According to DFT (r2SCAN), iron ruthenium oxide (FeRuO4) (P21212, orthorhombic) has a rigidity modulus of 93 GPa and an E of 242 GPa.

At the DFT (r2SCAN) level, lithium lanthanum arsenide (Li6LaAs3) (P63mc, hexagonal) shows a mass density of 3.64 g cm⁻³, an energy above the convex hull of competing phases of 24 meV per atom and an E_coh of 3.21 eV atom⁻¹.

According to DFT (r2SCAN), Sc8FeRu3Cd4 (Pm-3m) has a largest atom-resolved magnetic moment of 0.94 Bohr magnetons, a μ0M of 0.00 T, a magnitude of the spin polarisation P at the Fermi energy of 0.00 % and an E(lowest non-FM order) − E(FM) of -11 meV per magnetic atom.

According to DFT (r2SCAN), iron tin silicide (Fe3SnSi) (R-3m, rhombohedral) has a magnetic moment per atom of 1.31 μB/atom.

At the r2SCAN+U level, sodium manganese niobium oxide (Na2MnNb2O5) (R3m, rhombohedral) shows a B0 of 150 GPa.

According to DFT (r2SCAN), the (10-11) surface of barium nickel iridium oxide (Ba2NiIrO6) (R-3m, rhombohedral) has an IP of 3.68 eV.

According to DFT (r2SCAN), ReN2 (Fd-3m) has a heat of formation of 0.10 eV atom⁻¹.

At the r2SCAN+DMFT at 600 K with a fixed double counting level, samarium chromium cobalt silicide (SmCrCoSi2) (P4/nmm, tetragonal) (double counting: fixed, bands: r2scan, kelvin: 600) (remark: 4f levels left out) shows a magnetic-ion contribution to the states at the poorer edge of the DMFT gap (0 if there is no gap or a wide band sets it) of 0.00 %.

At the DFT (r2SCAN) level, sodium calcium tungsten nitride (Na3CaW4N8) (R3m, rhombohedral) shows a mass density of 8.89 g cm⁻³, an energy above the convex hull of competing phases of 38 meV per atom and an electronic DOS g(EF) of 0.35 per eV per atom.

At the DFT (r2SCAN) level, TaAg2XeF11 (C2/c, monoclinic) shows a rigidity modulus of 11 GPa and an E of 28 GPa.

According to DFT (r2SCAN), the (11-2) surface of V2PdAu2 (C2/m) has an E_surf of 1.46 J m-2.

At the DFT (r2SCAN) level, RuI3 (P-62m) shows a magnetic moment per atom of 0.00 μB/atom.